## monoclinic hafnium oxide, N-on-O substitution, -1 charged defect at the triply coordinated oxygen position
PBEsol results
nearest-neighbor N–O distance: 2.58 Å
spring constant for stretching between nitrogen and the closest oxygen atom: 4.9 eV/Å²
N–O distance to the 2nd nearest O atom: 2.61 Å
bond-stretching force constant between nitrogen and its 2nd closest oxygen atom: 5.0 eV/Å²

## aqueous cleavage of the Ge-O bond of Ge(OH)3-OSi(OH)3 (a cluster model of SiGe's oxide) by H2O2 (keeping its O-O bond), 3 additional explicit water molecules, 1 M etchant, associative mechanism
PBE0-D3(BJ)/SMD//B3LYP-D4 results
remark: this method missed its lab check
Gibbs energy ΔG of the post-reactive complex relative to the reactants at infinite separation (25 °C): 31.2 kJ/mol

## the gas-phase ion-pair formation e⁻ + GeF → Ge⁺ + F⁻ + e⁻
CCSD(T)//ωB97X-D3(BJ) results
remark: not checked against measurements
minimum energy thermochemically required for the reaction at 0 K: 9.68 eV

## interfacial Zr in the Mo(110)/SiO2(0001) coincidence interface (crystalline SiO2, α-quartz structure, O-terminated), areal solute density 1/1.19 nm⁻², commensurate 17:6 surface cells, θ = 4.7°, ε(SiO2) = -0.9%, -4.3%
PBEsol results
remark: the same calculation in r2SCAN missed its lab check; an idealized interface, with no sites tried inside the SiO2; the partner has distorted; the conductor would break within itself first; the fracture surfaces are metastable; the bare oxygen-rich face may have a lower form
Rice-Wang change in cleavage work per impurity atom (negative when embrittling), impurity left on the Mo side of the cleaved interface: 0.66 eV

## a-InGaZnO (In:Ga:Zn = 1:3:6), Zn atom (bonded to 4 O; 2.76 Å from the defect) at an O vacancy holding two H (charge 0; as two H on metals; the missing O was bonded to 1 Ga and 3 Zn; nearest metals Zn at 2.0 Å, Zn at 2.1 Å, Ga at 2.6 Å, Zn at 2.8 Å and Zn at 3.3 Å)
HSE06 on r²SCAN geometries results
remark: such values missed their lab check; a learned potential made the glass
⁶⁷Zn quadrupolar coupling constant C_Q: 20.3 MHz

## (O2)_i in a-GaZnO (Ga:Zn = 1:1), at a site next to a void, relaxing in charge state 0 to triplet O2 with one O–Zn bond of 2.46 Å and the other O not bonded to any metal
HSE06 results
remark: a learned potential made the glass; not checked against measurements, and a related check on crystals missed; one site in one model
U_eff: -0.29 eV

## bare Cu(111), O atom (bonded to S, and to Cu of the surface) of intact adsorbed SO2, coverage 1.14 per nm²
r²SCAN ΔSCF on r²SCAN+rVV10 geometries results
remark: not checked against measurements
O 1s XPS chemical shift referenced to O bonded to S in the free SO2 molecule after addition of the adsorbate-free surface's work function: -4.87 eV
O 1s CLS in the initial-state approximation, relative to O bonded to S in gas-phase SO2, after addition of the adsorbate-free slab's work function: -0.80 eV
electronic relaxation part of the work-function-corrected oxygen 1s XPS shift vs. O attached to S in SO2 vapour (Φ of the adsorbate-free surface added): -4.07 eV

## W(110) (clean surface), reaction Ru(tmm)(CO)3 → Ru(tmm)(CO)3* (between the inhibitors; Ru(tmm)(CO)3 = tricarbonyl(trimethylenemethane)ruthenium) at a full inhibitor layer of (dimethylamino)trimethylsilane (bound by SiMe3(NMe2) → SiC5H14N* + ½ H2; 2.0 per nm²), supercell area 1.48 nm², p_gas = 10 Pa
transition-state theory on r²SCAN+rVV10 results
remark: not checked against measurements; from a constrained structure, not a true saddle; the top may be a constrained point on the way into the layer; with estimated vibrations
log10 of the attempt frequency for reaction from the adsorbed state in s⁻¹ at 250 °C: 12.1
log10 of the first-order rate constant for reaction of the adsorbed species, in s⁻¹, at 250 °C: -1.7

## Zn and Hf co-doped wurtzite AlN (16.7% and 16.7% of cation sites, respectively), (0001) film, equibiaxial strain +3%, one SQS realization, cell contents Al32Zn8Hf8N48
LDA results
remark: the same calculation in r2SCAN+rVV10 missed its lab check
electronic dielectric constant in the basal plane: 5.52
ε∞,∥: 5.82

## CF2I⁻ + F dissociation channel of electron attachment to an isolated CF3I molecule
B2GP-PLYP-D3(BJ)//ωB97X-D3(BJ) results
remark: not checked against measurements
minimum energy thermochemically required for the reaction at 0 K: 2.64 eV

## free-standing ZrO2 slab (parent phase: polar orthorhombic Pca21, orientation: (001), cation layers: 6), P ∥ c, 1×2 cell, 1 O²⁻ moved (P− face → P+ face) per 53 Å²
r²SCAN+rVV10 results
remark: not checked against measurements
E_surf (mean of both faces): 2.12 J/m2
total energy relative to the bulk m-phase (P21/c): 623.0 meV per cation
polymorph energy of the bulk from which the slab was cut, measured from the monoclinic (P21/c) bulk: 34.8 meV per cation
vacuum level of the positively polarized surface relative to the negatively polarized surface: -0.61 eV

## In-site-doped InAs (F-43m) with 2.8×10²⁰ Cd atoms per cm³ (1.56% of that sublattice), ordered neutral dopants, r2SCAN+rVV10 lattice parameters of the pristine host, spin-orbit coupling neglected
LAK on r²SCAN geometries results
remark: not checked against measurements
distance of the Fermi level below the top of the valence band when as many holes are added to the undoped host's rigid bands: 0.111 eV
N(EF) of the undoped host with rigid bands at the same hole concentration: 3.8e+21 per eV per cm³